First-principles data

Task: estimate the HSE06 result for Hg₇Mg₂S₆Se₄Zn (C2).
Answer: average bond length from Zn to its 4 closest atoms 2.379 angstrom and average bond length from Hg to its 4 closest atoms 2.598 angstrom